First-principles data

PBEsol run on MgCo5Ga4 intermetallic (P4/mmm), (101) surface, t_film = 11.2 Å finished: specific surface energy = 2.35 J/m^2
PET-MAD-S 1.6 (machine-learned potential) run on CrB-type nickel monoboride, neutral He in an interstitial position, supercell of 24 atoms, under boron-rich conditions finished: energy of formation = 5.77 eV
r²SCAN run on niobium tungsten carbide Nb3WC4 (R-3m), (11-20) surface, t_film = 4.7 Å finished: specific surface energy = 3.10 J/m^2
r²SCAN run on Ag2Al3 intermetallic (P-3m1) finished: cell parameter a = 4.353 angstrom, lattice parameter c = 5.379 angstrom, ρ_calc = 5.582 g cm⁻³, nearest-neighbor distance averaged over all atoms = 2.586 angstrom, average distance between Ag and its 11 nearest neighbours = 2.806 angstrom